First-principles data

We ran r2SCAN+rVV10 on C10H6Cl6CoN2 (P-4b2) and found that its Vzz(Co) is 10.9 ×10²¹ V/m², its cobalt electric field gradient (EFG) asymmetry parameter is 0.57, its size of the Co NMR quadrupolar coupling CQ is 110 MHz, its highest NQR transition frequency for Co is 22.9 MHz, its Vzz(N) is -6.85 ×10²¹ V/m² and its nitrogen electric field gradient (EFG) asymmetry parameter is 0.19.
When hollandite-type Cr4O8Rb is calculated with r2SCAN+U, the Vzz(Rb) is 5.39 ×10²¹ V/m², the rubidium electric field gradient (EFG) asymmetry parameter is 0.00, the size of the Rb NMR quadrupolar coupling CQ is 17.4 MHz, the highest NQR transition frequency for Rb is 8.69 MHz, the Vzz(Cr) is -4.14 ×10²¹ V/m² and the chromium electric field gradient (EFG) asymmetry parameter is 0.98.
When CaIrO5Zn (C2/c) is calculated with r²SCAN, the Vzz(Ca) is 5.53 ×10²¹ V/m², the calcium electric field gradient (EFG) asymmetry parameter is 0.59, the size of the Ca NMR quadrupolar coupling CQ is 5.45 MHz, the highest NQR transition frequency for Ca is 1.13 MHz, the Vzz(Zn) is 4.75 ×10²¹ V/m² and the zinc electric field gradient (EFG) asymmetry parameter is 0.23.
We ran r²SCAN on AgO8Te2Y (I-4) and found that its Vzz(Ag) is 0.69 ×10²¹ V/m², its silver electric field gradient (EFG) asymmetry parameter is 0.00, its Vzz(Y) is -0.35 ×10²¹ V/m² and its yttrium electric field gradient (EFG) asymmetry parameter is 0.00.
We ran r²SCAN on ScAg5Zn6 (Immm) and found that its Vzz(Sc) is -1.77 ×10²¹ V/m², its scandium electric field gradient (EFG) asymmetry parameter is 0.13, its size of the Sc NMR quadrupolar coupling CQ is 9.39 MHz and its highest NQR transition frequency for Sc is 2.01 MHz.
When Ac2O4 (C2/m) is calculated with r²SCAN, the Vzz(Ac) is 12.9 ×10²¹ V/m² and the actinium electric field gradient (EFG) asymmetry parameter is 0.26.
We ran r²SCAN on BiIrSb (P21/c) and found that its Vzz(Bi) is -24.9 ×10²¹ V/m², its bismuth electric field gradient (EFG) asymmetry parameter is 0.90, its size of the Bi NMR quadrupolar coupling CQ is 254 MHz, its highest NQR transition frequency for Bi is 39.4 MHz, its Vzz(Sb) is -20.4 ×10²¹ V/m² and its antimony electric field gradient (EFG) asymmetry parameter is 0.30.
We ran r²SCAN on PdSi3Y3 (Imm2) and found that its Vzz(Pd) is 11.1 ×10²¹ V/m², its palladium electric field gradient (EFG) asymmetry parameter is 0.47, its size of the Pd NMR quadrupolar coupling CQ is 177 MHz and its highest NQR transition frequency for Pd is 51.0 MHz.
When C4H10Cu2I2N2 (C2/c) is calculated with r2SCAN+rVV10, the Vzz(N) is -7.68 ×10²¹ V/m², the nitrogen electric field gradient (EFG) asymmetry parameter is 0.14, the size of the N NMR quadrupolar coupling CQ is 3.80 MHz, the highest NQR transition frequency for N is 2.98 MHz, the Vzz(Cu) is -5.12 ×10²¹ V/m² and the copper electric field gradient (EFG) asymmetry parameter is 0.20.
We ran r²SCAN on Ca2CuPt3Sn4 (P-4m2) and found that its Vzz(Ca) is 0.84 ×10²¹ V/m², its calcium electric field gradient (EFG) asymmetry parameter is 0.47, its size of the Ca NMR quadrupolar coupling CQ is 0.832 MHz, its highest NQR transition frequency for Ca is 0.174 MHz, its Vzz(Cu) is 0.70 ×10²¹ V/m² and its copper electric field gradient (EFG) asymmetry parameter is 0.00.
When FeGe3V4 (I4/mcm) is calculated with r²SCAN, the Vzz(V) is 2.09 ×10²¹ V/m², the vanadium electric field gradient (EFG) asymmetry parameter is 0.85, the size of the V NMR quadrupolar coupling CQ is 2.63 MHz, the highest NQR transition frequency for V is 0.520 MHz, the Vzz(Fe) is -7.17 ×10²¹ V/m² and the iron electric field gradient (EFG) asymmetry parameter is 0.00.
We ran r2SCAN+U+rVV10 on CdCl9Cs3Mn2 (P-3m1) and found that its Vzz(Cd) is -0.151 ×10²¹ V/m², its cadmium electric field gradient (EFG) asymmetry parameter is 0.00, its Vzz(Mn) is 0.053 ×10²¹ V/m², its manganese electric field gradient (EFG) asymmetry parameter is 0.00, its size of the Mn NMR quadrupolar coupling CQ is 0.422 MHz and its highest NQR transition frequency for Mn is 0.127 MHz.
When C2Cl10KLa5 (P21/c) is calculated with r2SCAN+rVV10, the Vzz(K) is 0.95 ×10²¹ V/m², the potassium electric field gradient (EFG) asymmetry parameter is 0.58, the size of the K NMR quadrupolar coupling CQ is 1.38 MHz and the highest NQR transition frequency for K is 0.729 MHz.
When CrFeP2 (Pmc21) is calculated with r²SCAN, the Vzz(Cr) is 5.00 ×10²¹ V/m², the chromium electric field gradient (EFG) asymmetry parameter is 0.47, the size of the Cr NMR quadrupolar coupling CQ is 18.1 MHz, the highest NQR transition frequency for Cr is 9.40 MHz, the Vzz(Fe) is -4.87 ×10²¹ V/m² and the iron electric field gradient (EFG) asymmetry parameter is 0.72.
When Na2PaS4Y (P2/m) is calculated with r²SCAN, the Vzz(Y) is 0.99 ×10²¹ V/m² and the yttrium electric field gradient (EFG) asymmetry parameter is 0.27.
We ran r2SCAN+rVV10 on IrNi2Te6 (C2/m) and found that its Vzz(Ni) is 0.93 ×10²¹ V/m², its nickel electric field gradient (EFG) asymmetry parameter is 0.58, its size of the Ni NMR quadrupolar coupling CQ is 3.63 MHz and its highest NQR transition frequency for Ni is 1.91 MHz.
When AlRu3Sc4 (P4/mmm) is calculated with r²SCAN, the Vzz(Sc) is -1.15 ×10²¹ V/m², the scandium electric field gradient (EFG) asymmetry parameter is 0.28, the size of the Sc NMR quadrupolar coupling CQ is 6.11 MHz, the highest NQR transition frequency for Sc is 1.30 MHz, the Vzz(Al) is -0.21 ×10²¹ V/m² and the aluminum electric field gradient (EFG) asymmetry parameter is 0.00.
We ran r2SCAN+rVV10 on BiBr5Pb (P21/m) and found that its Vzz(Pb) is 7.44 ×10²¹ V/m², its lead electric field gradient (EFG) asymmetry parameter is 0.08, its Vzz(Bi) is -8.01 ×10²¹ V/m², its bismuth electric field gradient (EFG) asymmetry parameter is 0.65, its size of the Bi NMR quadrupolar coupling CQ is 81.7 MHz and its highest NQR transition frequency for Bi is 13.1 MHz.
When YSc4 (I4/mmm) is calculated with r²SCAN, the Vzz(Y) is -2.33 ×10²¹ V/m² and the yttrium electric field gradient (EFG) asymmetry parameter is 0.00.
We ran r²SCAN on NbPt6Sn (P4/mmm) and found that its Vzz(Nb) is -0.09 ×10²¹ V/m², its niobium electric field gradient (EFG) asymmetry parameter is 0.00, its size of the Nb NMR quadrupolar coupling CQ is 0.677 MHz, its highest NQR transition frequency for Nb is 0.113 MHz, its Vzz(Sn) is 1.71 ×10²¹ V/m² and its tin electric field gradient (EFG) asymmetry parameter is 0.00.
We ran r2SCAN+rVV10 on C11H9AgClN3S (P-1) and found that its Vzz(Cl) is 7.80 ×10²¹ V/m², its chlorine electric field gradient (EFG) asymmetry parameter is 0.28, its size of the Cl NMR quadrupolar coupling CQ is 15.4 MHz and its highest NQR transition frequency for Cl is 7.81 MHz.
We ran r²SCAN on AgFO2 (C2221) and found that its Vzz(F) is -3.23 ×10²¹ V/m² and its fluorine electric field gradient (EFG) asymmetry parameter is 0.32.
When Ta4TiW5 (P4/mmm) is calculated with r²SCAN, the Vzz(Ti) is 0.59 ×10²¹ V/m², the titanium electric field gradient (EFG) asymmetry parameter is 0.00, the size of the Ti NMR quadrupolar coupling CQ is 3.53 MHz and the highest NQR transition frequency for Ti is 0.756 MHz.
When CoCs2H6Na (P-3m1) is calculated with r²SCAN, the Vzz(H) is 0.94 ×10²¹ V/m², the hydrogen electric field gradient (EFG) asymmetry parameter is 0.16, the size of the H NMR quadrupolar coupling CQ is 0.065 MHz and the highest NQR transition frequency for H is 0.051 MHz.